[DFT-r2SCAN] Ag3Sn2Ge3P6 (211) (I-43m), Ge2P2 termination above 2 Ag, from the bulk band edges: valence band maximum below the vacuum level = 4.92 eV
[DFT-r2SCAN] pyrite-type zinc diselenide (110), ZnSe2 (out of Zn2Se2) termination above Se, from the bulk band edges: valence band maximum below the vacuum level = 5.12 eV
[DFT-HSE06] C20H24N2O14Rb2 (001) (P-1), H termination above HO2, from the bulk band edges: valence band maximum below the vacuum level = 6.28 eV
[DFT-HSE06] TlTaS3 (001) (Pnma), S termination above Tl, from the bulk band edges: valence band maximum below the vacuum level = 5.79 eV
[DFT-r2SCAN] CaY2S4 (001) (Pnma), S termination above Y, from the bulk band edges: valence band maximum below the vacuum level = 5.95 eV
[DFT-HSE06] Y4GeO8 (010) (Pnma), a half layer of O termination above a half layer of Y, a half layer of Y, a half layer of O and O, from the bulk band edges: valence band maximum below the vacuum level = 5.64 eV
[DFT-r2SCAN] CaTi2F10 (C2), (100) surface, ending in 2 F over CaTi2F6, from the bulk band edges: valence band maximum below the vacuum level = 10.41 eV
[DFT-HSE06] NdZnAsO (P4/nmm), (102) surface, ending in ZnO over As, from the bulk band edges (remark: 4f levels left out): valence band maximum below the vacuum level = 4.25 eV
[DFT-HSE06] BaLaBi2S6 (010) (P21/c), 2 S termination above LaBi, from the bulk band edges: valence band maximum below the vacuum level = 5.27 eV
[DFT-HSE06] Cs3(B12H12)Br (10-11) (R-3m), a half layer of Cs2Br termination above H, from the bulk band edges: valence band maximum below the vacuum level = 6.15 eV
[DFT-HSE06] Sn(SCN)F (Pnma), (001) surface, ending in S over SnC, from the bulk band edges: valence band maximum below the vacuum level = 6.21 eV
[DFT-r2SCAN] CaCuO2 (112) (P4/mmm), a half layer of O termination above CaCu, from the bulk band edges: valence band maximum below the vacuum level = 4.59 eV
[DFT-r2SCAN] SrAlNbO5 (C2/c), (10-2) surface, ending in 2 O over SrAlNbO, from the bulk band edges: valence band maximum below the vacuum level = 6.96 eV
[DFT-HSE06] Sr2AgAuO4 (010) (C2/m), AgAuO2 termination above O, from the bulk band edges: valence band maximum below the vacuum level = 6.57 eV
[r2SCAN+rVV10] Ba3Al3P5 (01-12) (R-3c), Al termination above P and Ba, from the bulk band edges: valence band maximum below the vacuum level = 4.18 eV
[DFT-HSE06] Zn2SeS (P3m1), (01-12) surface, ending in half a plane of Zn over S, from the bulk band edges: valence band maximum below the vacuum level = 6.35 eV